Simulation summary

compound; space group; case; method; remark; result
coherent, periodic (110) multilayer of perovskite-phase SrTiO3 and LaAlO3; -; 3 and 1 cation planes in turn, stress-free, space group Pmma; DFT (PBEsol); "not checked against measurements; its symmetry isn't settled"; "softest optical mode frequency at Γ (40 atoms per cell, LO-TO splitting not included) 27 cm-1; Gamma-point frequency of the top optical branch (40-atom cell, nonanalytic term omitted) 818 cm-1"
Ag (silver); Fm-3m; free-standing (100) nanofilm (thickness 1.85 nm), 9 ML thick; r2SCAN meta-GGA; this method missed its lab check on elements' work functions; electron work function 4.20 eV
CHNH2(ads) → CNH2(ads) + H(ads) on Ti5Si3(0001) with mixed Si/Ti termination; -; -; RPBE//rev-vdW-DF2; "the program warned about an electronic state; its magnetic state may differ from rev-vdW-DF2's"; reaction barrier measured from the adsorbed reactant 0.78 eV
β-Si3N4(0001) with 6.0 NH2 and 6.0 NH per nm²; -; "Cl atom (bonded to Si; Cl-Si 2.28 Å; one of 2 alike) of intact adsorbed Si2Cl6, coverage 0.67 per nm²"; r2SCAN on r2SCAN+rVV10 geometries; -; "ground-state Bader charge of Cl -0.76 e; atoms-in-molecules (AIM) charge on Cl with the core vacancy present and its charge counted -0.02 e; adsorbate Bader electron gain in the core-hole state (overstates charge transfer) 0.11; range of initial-state Cl 2p3/2 core-level shifts among like atoms (max − min) 0.28 eV"
amorphous In-Ga-Zn-O (In:Ga:Zn = 4:1:1); -; O atom (neighbours Ga at 1.88 Å (which has 4 O), In at 2.22 Å (6 O), Zn at 2.28 Å (5 O), In at 2.35 Å (6 O)), no defects, quench #3; r2SCAN ΔSCF; "not checked against measurements; a learned potential made the glass"; O 1s chemical shift in binding energy, referenced to the average of all O sites in the defect-free film 0.03 eV
near-interface arsenic vacancy at the Al2O3/In0.5Ga0.5As(001) interface with cation termination; -; in In0.5Ga0.5As, 4.8 Å from Al2O3/In0.5Ga0.5As interface 2, lower cation-terminated In0.5Ga0.5As(001) face, site coordinated by 2 Ga and 2 In; TASK; "one site in one model; one charge is only metastable; includes a wider rearrangement of the stack; the same calculation in HSE06 missed its lab check"; (-1/-2) charge transition level above the VBM of In0.5Ga0.5As 1.29 eV
AlN(10-10), with one OH on each top Al and one H on each top N, after adsorbing 6.5 HCl per nm²; -; 0.93 nm² cell; r2SCAN+rVV10; "a rebuilt layer, which a real surface needn't reach; from a provisional projection; the starting surface has a lower form"; "mean ICOHP of the intact Al–N back bonds before modification, for surface Al bonded to 1 Cl of the added atoms -5.44 eV; mean ICOHP of the intact Al–N back bonds after modification, for surface Al bonded to 1 added Cl -5.41 eV"
the reaction CH2C(NH2)NH2* → CH2C(NH)NH2* + H* on Ni/Si-terminated NiSi(111); -; -; r2SCAN+rVV10//rev-vdW-DF2; "the same calculation in rev-vdW-DF2 missed its lab check; the surface itself rearranges"; "reaction barrier measured from the adsorbed reactant 0.74 eV; apparent activation barrier, referenced to the gas-phase reactant -1.84 eV"
2H-MoSe2 (P63/mmc) with Re on 3.12% of the Mo sites (5.0×10²⁰ cm⁻³); -; bulk layered crystal, periodic array of neutral dopants, at the undoped r2SCAN+rVV10 lattice, no spin-orbit coupling; LAK on r2SCAN+rVV10 geometries; the same calculation in HSE06 missed its lab check; "rigid-band conductivity effective mass of the pure host at the same free-electron density 0.668 m_0; unscreened plasma energy of the undoped host in the rigid-band approximation at the same electron concentration 1.02 eV"
rhombohedral barium titanate; R3m; As_O defect; HSE06 hybrid DFT; "the host's gap is unsure; not checked against measurements"; "(+1/+3) level relative to the valence band maximum 2.65 eV; (+1/+3) level's depth below the conduction band minimum 1.64 eV"
CH3CO* → CH3C* + O* on Rh(111); -; -; optB88-vdW//rev-vdW-DF2; the same calculation in rev-vdW-DF2 missed its lab check; reaction barrier measured from the adsorbed reactant 1.36 eV
gas-phase dissociative ionization e⁻ + ScMe2 → ScMe + CH3⁺ + 2 e⁻; -; -; PBE0-D3(BJ)//ωB97X-D3(BJ); not checked against measurements; 0 K thermochemical limit for the reaction 12.63 eV
OH⁻-induced splitting of Sc(OH)2(H2O)-NHSc(OH)2(H2O) (ScN model cluster) at its Sc–N bond under aqueous conditions; -; 3 extra explicit H2O, [etchant] = 1 M, hydrolysis pathway; LC-ωPBE-D3(BJ)/SMD//B3LYP-D4; "this method missed its lab check; includes the metal's uptake of water; the metal may hold too few waters; forms with a further bridge, which can be much lower, were left out"; "Gibbs free energy of the reactant complex relative to the separated reactants at 25 °C -64.9 kJ mol⁻¹; Gibbs energy of the transition state relative to the separated reactants (Sc-N breaks and H transfer, 25 °C) -25.0 kJ/mol; G(product complex) − G(separated reactants) at 25 °C -102.0 kJ mol⁻¹"
monoclinic hafnium oxide; P21/c; (S_O–H_i) defect complex, charge +1, at a 3-fold site of O, C1 symmetry, atom: the defect's H, with 1 O and 1 Hf as neighbours; r2SCAN meta-GGA; -; "on-site IFC along the stiffest principal axis (rest of the lattice fixed) 44.3 eV/Å²; on-site force constant along the intermediate principal axis (all other atoms fixed) 2.79 eV/Å²; on-site force constant along the softest direction (all other atoms fixed) 2.12 eV/Å²; harmonic zero-point energy difference (H minus D) 90 meV"
Al(N(CH3)2)F* decomposition to Al(N(CH3)2)* + F* on the aluminum-terminated (110) surface of Al3Ta; -; -; r2SCAN+rVV10//rev-vdW-DF2; this method puts whole depositions too far uphill; energy of reaction with all species adsorbed separately 0.93 eV
gaseous NbCl3(NCO); -; name: trichloro(isocyanato)niobium; ωB97M-V//ωB97X-D3(BJ); not checked against measurements; EA_adiab 2.70 eV